DFT results

Crystal	Space group	Theory	Remark	Energy of mixing ΔE$_{mix}$ (reference states: K$_{3}$OI and Cs$_{3}$OI, both in space group Pm$\bar{3}$m) [meV atom⁻¹]
KCs$_{2}$OI	P4/mmm	DFT-LDA	doubtful: the cell and its end members may not have kept one structure	11.39
CsK2OI	P4/mmm	TM	doubtful: the cell and its end members may not have kept one structure	28.72